Formula; Space group; System; Theory; Remark; Result; experimental value
Sc₃TaCo₄; P4/mmm; -; BEEF-vdW; -; DOS within ~0.2 eV of EF 0.895 states/eV per atom; -
FeIn2; Fddd; -; r2SCAN meta-GGA; not the ground state; "DOS within ~0.2 eV of EF 0.539 states/eV per atom; spin polarisation of the electronic states near the Fermi level -30.42 %; largest atomic spin magnetic moment 2.550 μB"; -
Ca₂Fe₂Pb₂C; C2/m; -; MGGAC; -; DOS within ~0.2 eV of EF 0.516 states/eV per atom; -
BaSr₂Hg₄; Immm; -; HSE06 hybrid DFT; -; DOS within ~0.2 eV of EF 0.694 states/eV per atom; -
CaAuZn₂Ge; I4mm; -; TM; -; DOS within ~0.2 eV of EF 0.345 states/eV per atom; -
Ga₄SSe₃Te₂; R3m; -; rev-vdW-DF2; -; DOS within ~0.2 eV of EF 0.295 states/eV per atom; -
Zr₂TiMoN₄; P2/m; -; r2SCAN meta-GGA; -; DOS within ~0.2 eV of EF 0.317 states/eV per atom; -
A15 Nb₃Sn; Pm3̄n; -; r2SCAN meta-GGA; -; DOS within ~0.2 eV of EF 1.426 states/eV per atom; -
Fe₅Ge; Cmmm; -; DFT-LDA; -; "DOS within ~0.2 eV of EF 0.945 states/eV per atom; spin polarisation of the electronic states near the Fermi level -24.86 %; largest atomic spin magnetic moment 2.454 μB"; -
rock-salt GaP; -; -; HSE12s; -; "DOS within ~0.2 eV of EF 0.435 states/eV per atom; mean carrier speed at the Fermi energy 9.408 10⁵ m/s"; -
Ru₇Ir; I4/mmm; -; HSE06 hybrid DFT; -; DOS within ~0.2 eV of EF 0.683 states/eV per atom; -
Ba₃BiO; Pm3̄m; -; SCAN; -; DOS within ~0.2 eV of EF 0.517 states/eV per atom; -
Ca₃Y; Cmmm; under 4 GPa; GAM; -; "DOS within ~0.2 eV of EF 1.658 states/eV per atom; mean carrier speed at the Fermi energy 1.753 10⁵ m/s"; -
BaAgNiAl5; Imm2; -; DFT-LDA; -; DOS within ~0.2 eV of EF 0.306 states/eV per atom; -
BaZn2Si; Pmmn; -; DFT (PBEsol); -; "DOS within ~0.2 eV of EF 0.411 states/eV per atom; isotropic shear modulus μ (Hill approximation) 30.75 GPa; E_VRH 77.31 GPa; total-energy difference E − E_R3m -16.10 meV atom⁻¹; Poisson's ratio (Voigt–Reuss–Hill average) 0.257; vL (polycrystal) 4.052 km/s"; -
Li2Ni3As; R-3m; -; vdW-DF2; -; DOS within ~0.2 eV of EF 0.566 states/eV per atom; -
Pt₂Ni₃B₂; C2/m; under 1.5 GPa; DFT-LDA; -; DOS within ~0.2 eV of EF 0.481 states/eV per atom; -
CoPd₃; Cmmm; -; PBEsol+SOC; -; "DOS within ~0.2 eV of EF 1.402 states/eV per atom; largest atomic spin magnetic moment 2.045 μB; largest orbital moment magnitude on any atom 0.129 μB"; CoPd3 (phase not stated): ordered moment 1.92 μB (for Co, neutron diffraction)
HfZrN₂; P6̄m2; -; r2SCAN meta-GGA; -; DOS within ~0.2 eV of EF 0.259 states/eV per atom; -
Cu₃Ag₂Sn; Amm2; uniaxial strain ε = +1.2% along [100]; WC; -; DOS within ~0.2 eV of EF 0.296 states/eV per atom; -
Mg₂Y₃; P4/mmm; under 6 GPa; OFR2; -; DOS within ~0.2 eV of EF 1.193 states/eV per atom; -
AlB₂; P6/mmm; uniaxial strain ε = +3% along [112̄0]; WC; -; DOS within ~0.2 eV of EF 0.124 states/eV per atom; -
AlBiS; Cmc21; -3% biaxial strain in the (001) plane, other dimensions held; vdW-DF; -; "DOS within ~0.2 eV of EF 0.137 states/eV per atom; mean biaxial stress (tension positive) -2.939 GPa"; -
Fe₃CoPdMn; P3m1; under 5 GPa; DFT-LDA; -; "DOS within ~0.2 eV of EF 1.397 states/eV per atom; spin polarisation of the electronic states near the Fermi level -15.62 %; largest atomic spin magnetic moment 2.927 μB"; -
Pt₅AgSe; P4/mmm; -; WC+SOC; -; DOS within ~0.2 eV of EF 0.614 states/eV per atom; -
Ir₄Ni₂Pd₃; Immm; -; DFT (PBEsol); -; DOS within ~0.2 eV of EF 1.571 states/eV per atom; -
YFeB; P4/nmm; -; DFT (PBEsol); -; "DOS within ~0.2 eV of EF 1.025 states/eV per atom; spin polarisation of the electronic states near the Fermi level -18.21 %; largest atomic spin magnetic moment 0.752 μB; MAE (positive for easy axis) 0.033 meV atom⁻¹; uniaxial magnetocrystalline anisotropy constant Ku (positive for easy axis) 0.335 MJ/m³; orbital moment of the most magnetic element 0.021 μB"; -
URhAl; P6̄2m; -; TM; -; "DOS within ~0.2 eV of EF 1.225 states/eV per atom; spin polarisation of the electronic states near the Fermi level 41.77 %; largest atomic spin magnetic moment 1.894 μB"; ordered moment 0.94 μB (ZrNiAl type, for U, polarized neutron diffraction)
Cu₃PTe₄; I4̄2m; -; DFT (PBEsol); -; DOS within ~0.2 eV of EF 0.212 states/eV per atom; -
HfSn2; Cmcm; -; WC; -; DOS within ~0.2 eV of EF 0.379 states/eV per atom; -
Mg2La2Sb2N; I4/mmm; -; HSE06 hybrid DFT; -; "DOS within ~0.2 eV of EF 0.270 states/eV per atom; isotropic shear modulus μ (Hill approximation) 41.93 GPa; E_VRH 103.3 GPa; C11 113.2 GPa; C12 58.73 GPa; C13 24.19 GPa"; -
Pd₂CuIn; P4/mmm; -; r2SCAN+SOC; -; DOS within ~0.2 eV of EF 0.217 states/eV per atom; -